Simulation summary

BiIn2GaSe6 (C2/c) was studied in r2SCAN+rVV10, where its computed smallest valence-to-conduction band separation at the same k-point equals 1.59 eV and its computed band gap in the presence of spin-orbit coupling equals 1.22 eV.

Within HSE06 hybrid DFT, K3IBr2 (P-3m1) is found to have a computed smallest valence-to-conduction band separation at the same k-point of 4.85 eV, a computed band gap in the presence of spin-orbit coupling of 4.51 eV and a computed minimum direct band gap with spin-orbit coupling of 4.51 eV.

Tl3Zn2F7 (thallium zinc fluoride) (I4/mmm) was studied in r2SCAN meta-GGA, where its computed smallest valence-to-conduction band separation at the same k-point equals 4.17 eV and its computed band gap in the presence of spin-orbit coupling equals 3.96 eV.

Within GW (G0W0 from r2SCAN), C3La2N6 (C2/m) is found to have a computed smallest valence-to-conduction band separation at the same k-point of 4.62 eV, a Z_VBM of 0.77, a quasi-particle pole strength at the conduction band bottom of 0.82, a computed band gap in the presence of spin-orbit coupling of 4.57 eV and a computed minimum direct band gap with spin-orbit coupling of 4.62 eV.